Zr2PtPdCu2In2 [P-4m2], point defect Zr(Pt)^0, supercell of 32 atoms by hybrid DFT (HSE06) → near-Fermi-level density of states (DOS, window half-width ≈ 0.4 eV) 0.428 states/eV per atom
Hf3Zr3MnSn2 [P-62m] by DFT-PBEsol → bulk modulus 119 GPa
Ca2FeWO6 [R3], Nb substituting for W, 1 in 4 by DFT (r2SCAN) → unit-cell parameter a 5.518 Å, c-axis length 13.42 Å, ⟨d_NN⟩ (dopant site, 6-fold coordination) 1.988 Å, atomic volume change ΔΩ/Ω_0 0.969 %
UCoGa5 [P4/mmm], neutral U-on-Co antisite, 28-atom cell by DFT (r2SCAN) (remark: doubtful) → near-Fermi-level density of states (DOS, window half-width ≈ 0.4 eV) 0.705 states/eV per atom, spin polarization ratio near the Fermi energy -0.74 %, net spin magnetic moment per cell 2.153 μB, largest atomic spin magnetic moment 2.119 μB
ScRhCoIn [F-43m] by DFT (r2SCAN) → unit-cell parameter a 6.288 Å
Ru4FeIr4 [I4/mmm] by hybrid DFT (HSE06) → magnetic moment 0.15 Bohr magnetons per atom
CaZrIr2 [P4/mmm], (110) surface, d_slab = 4.5 Å by v2-sregTM → vacuum work function 3.64 eV
MnPd2O6 [P-31m] by DFT (LDA) → conduction-band effective mass 0.75 m₀
Ba2SrIn2P4 [C2/m] by MACE-MPA-0+D3(BJ) (machine-learned potential) → bulk modulus 47 GPa
rhombohedral Ni3C, point defect N(C), on 1 of 8 sublattice sites by MACE-MPA-0 (machine-learned potential) → substitution energy -0.23 eV
BeZn3Te4 [P3m1], point defect B(Be), on 1 of 4 sublattice sites by DFT-PBEsol (remark: doubtful: the moment doesn't fit the electron count, so bands are partly filled on this k-mesh) → net spin magnetic moment per cell 0.556 μB, largest atomic spin magnetic moment 0.128 μB
blue gold (AuIn2), (311) surface, d_slab = 5.9 Å by MGGAC → vacuum work function 4.32 eV
ScRh2Si [I4/mmm], point defect Rh(Si)^0, supercell of 32 atoms by DFT (r2SCAN) → mean outward relaxation of the nearest neighbours around the defect 0.008 Å, largest displacement magnitude among host-lattice atoms 0.266 Å
Nb2WSi2 [P4/mbm] by revTPSS → near-Fermi-level density of states (DOS, window half-width ≈ 0.4 eV) 0.588 states/eV per atom
Mn2V3O8 [C2/m] by hybrid DFT (HSE06) → largest atomic spin magnetic moment 4.549 μB
L21 TiPd2Al, (110) surface, d_slab = 6.6 Å by HISS (remark: doubtful) → near-Fermi-level density of states (DOS, window half-width ≈ 0.2 eV) 0.327 states/eV per atom
V2AlC MAX phase [P63/mmc], Ti substituting for V, 1 in 16 by DFT (r2SCAN) → near-Fermi-level density of states (DOS, window half-width ≈ 0.4 eV) 0.514 states/eV per atom
Ti3IrCo2 [P4/mmm] by hybrid DFT (HSE06) → computed energy gap 0.00 eV
AgPbI3 [Cmc21] by PET-OMAD-S+D3(BJ) (machine-learned potential) (remark: without LO-TO splitting) → highest Γ-point phonon frequency 132 cm^-1
TiMnIrZn, (110) film, about 8 Å thick, with Hf for the outermost Ti by DFT-PBEsol → vacuum work function 4.48 eV
BiSeO3Cl [P212121], point defect V(O)^0 (site 3 of 3), pure-element reservoirs, 24-atom supercell by r2SCAN+D3(BJ)-ATM → energy of formation 2.54 eV
MgScGa [Pnma], (001) surface, d_slab = 12.5 Å by DFT (r2SCAN) → near-Fermi-level density of states (DOS, window half-width ≈ 0.2 eV) 0.798 states/eV per atom
MgAg3Zn3, (0001) surface slab, film thickness ~9 Å, plane indexed on the ordered lattice, Au replacing the outermost Ag atoms by hybrid DFT (HSE06) → computed energy gap 0.00 eV
ScInTe3 [Cmc21], 2D form, layer count 2 by DFT (r2SCAN) → reciprocal of the direction-averaged inverse hole effective mass 0.241 m₀